DFT results

## S at the Σ3 (112)[1$\bar{1}$0] symmetric tilt grain boundary of bcc W, A = 0.74 nm² per solute
r2SCAN meta-GGA results
remark: not checked against measurements
surface segregation energy from a substitutional site in bulk W, solute at its most stable site on either fracture surface (negative if bound): -5.64 eV